Simulation summary

As substituting for Se (site 2 of 4) in Ta₃RuSe₈ [Cm] (1 of 16 replaced) was studied in optB88-vdW, where its DOS near E_F (about ±0.4 eV) equals 0.459 states/eV per atom.